Computed values

At the r2SCAN level, Cu dissolved in orthorhombic rhodium silicide (RhSi) (Pnma) (Δμi ≤ 0 and vacancy E_f ≥ 0 as the only bounds on the rich limits, no limits from other compounds) (remark: this method missed its lab check) shows a Rh-rich equilibrium activation enthalpy of diffusion via V_Si, with its most stable site as the zero of energy of 1.70 eV and an activation energy for Si-vacancy-mediated diffusion at equilibrium under Si-rich conditions, referenced to the most stable site of 5.93 eV.